PBEsol on HSE06 geometries gives a Cr dopant on a Ge site in rutile germanium oxide (P42/mnm) (charge +1, spin 1/2, about D2h symmetry, nucleus: Ge with 6 O at 1.87 to 1.96 Å, 3.46 Å from the atom with the most spin, mean of 4 alike) (remark: the isotropic part lacks core polarization) a ⁷³Ge isotropic HF parameter a of -4.82 MHz and a ⁷³Ge axial hyperfine parameter b (defined by A∥ = a + 2b) of -0.27 MHz.
PBEsol on HSE06 geometries gives Sb on Ge's site next to a vacancy of Ge in diamond-cubic Ge (Fd-3m) (at the measured lattice, charge 0, spin 1/2, about Cs symmetry, nucleus: Ge with 3 Ge at 2.47 to 2.57 Å, 3.64 Å from the atom with the most spin, mean of 2 alike) (remark: another electronic state than HSE06's; the isotropic part lacks core polarization) a ⁷³Ge isotropic HF parameter a of -11.7 MHz and a ⁷³Ge axial hyperfine parameter b (defined by A∥ = a + 2b) of -1.32 MHz.
PBEsol on HSE06 geometries gives a Li interstitial defect neighboring a Ge dopant on a Si site in α-quartz silicon dioxide (charge 0, spin 1/2, about C1 symmetry, nucleus: Ge with 4 O at 1.78 to 2.01 Å, part of the defect and with the most spin) (remark: this charge is never the stable one; the isotropic part lacks core polarization) a ⁷³Ge isotropic HF parameter a of -780 MHz and a ⁷³Ge axial hyperfine parameter b (defined by A∥ = a + 2b) of -10.5 MHz.
HSE06 predicts that a Zn dopant on a Si site in zinc-blende Si0.5Ge0.5 (an ordered alloy, charge -1, spin 1/2, about Cs symmetry, nucleus: Ge with 3 Si at 2.38 to 2.39 Å and 1 Zn at 2.50 Å, with the most spin) (remark: probably depends on the cell's size; the isotropic part lacks core polarization) has a ⁷³Ge isotropic HF parameter a of -39.0 MHz and a ⁷³Ge axial hyperfine parameter b (defined by A∥ = a + 2b) of -13.6 MHz.